Calculated properties

gas-phase reaction [Mg(NHMe)2]2 → 2 Mg(NHMe)2 by r²SCAN-D4//PBE0-D3(BJ) (remark: not checked against measurements) → enthalpy change of dissociation at 298 K 258.6 kJ mol⁻¹
gas-phase reaction [Pb(NH2)2]2 → 2 Pb(NH2)2 by PBE0-D3(BJ) (remark: not checked against measurements) → enthalpy change of dissociation at 298 K 150.1 kJ mol⁻¹, entropy of reaction, ΔS_rxn (T = 298 K, P = 1 bar) 196 J/(mol K)
the gas-phase reaction [Cu(Me-amd)]2 → 2 Cu(Me-amd), Me-amd: N,N'-dimethylacetamidinato by ωB97M-V//PBE0-D3(BJ) (remark: not checked against measurements; unsure, as CCSD(T) disagrees) → enthalpy change of dissociation at 298 K 397.0 kJ mol⁻¹, ΔrG (298 K, 1 bar) 327 kJ mol⁻¹, ΔrG (500 K, 1 bar) 280 kJ mol⁻¹, ΔrG (700 K, 1 bar) 233 kJ mol⁻¹
gas-phase reaction Ni2Cl4 → 2 NiCl2 by ωB97M(2)//PBE0-D3(BJ) (remark: not checked against measurements; a ground state's spin is unsure) → ΔHd at 298 K (dissociation) 130.5 kJ mol⁻¹
gas-phase reaction [MoO2Cl2]2 → 2 MoO2Cl2 by ωB97M-V//PBE0-D3(BJ) (remark: not checked against measurements; the dimer is a loose pair) → enthalpy change of dissociation at 298 K 23.1 kJ mol⁻¹, ΔrG (298 K, 1 bar) -27 kJ mol⁻¹, ΔrG (500 K, 1 bar) -65 kJ mol⁻¹, ΔrG (700 K, 1 bar) -103 kJ mol⁻¹
gas-phase reaction [Mg(OiPr)2]2 → 2 Mg(OiPr)2 by r²SCAN-D4//PBE0-D3(BJ) (remark: not checked against measurements) → enthalpy change of dissociation at 298 K 296.5 kJ mol⁻¹
the gas-phase reaction [Sr(OtBu)2]2 → 2 Sr(OtBu)2 by ωB97M(2)//PBE0-D3(BJ) (remark: not checked against measurements) → enthalpy change of dissociation at 298 K 265.5 kJ mol⁻¹
gas-phase reaction [GaCl2(NH2)]2 → 2 GaCl2(NH2) by PBE0-D3(BJ) (remark: not checked against measurements) → enthalpy change of dissociation at 298 K 229.5 kJ mol⁻¹, entropy of reaction, ΔS_rxn (T = 298 K, P = 1 bar) 218 J/(mol K)
the gas-phase reaction [Zr(NH2)4]2 → 2 Zr(NH2)4 by ωB97M(2)//PBE0-D3(BJ) (remark: not checked against measurements) → enthalpy change of dissociation at 298 K 167.3 kJ mol⁻¹
gas-phase reaction Sc2(N(CH3)2)6 → 2 Sc(N(CH3)2)3 by ωB97M(2)//PBE0-D3(BJ) (remark: not checked against measurements) → ΔHd at 298 K (dissociation) 262.3 kJ mol⁻¹
gas-phase reaction [Ca(OiPr)2]2 → 2 Ca(OiPr)2 by PBE0-D3(BJ) (remark: not checked against measurements) → enthalpy change of dissociation at 298 K 249.7 kJ mol⁻¹, entropy of reaction, ΔS_rxn (T = 298 K, P = 1 bar) 241 J/(mol K)
gas-phase reaction [Al(OtBu)3]2 → 2 Al(OtBu)3 by r²SCAN-D4//PBE0-D3(BJ) (remark: not checked against measurements) → enthalpy change of dissociation at 298 K 278.2 kJ mol⁻¹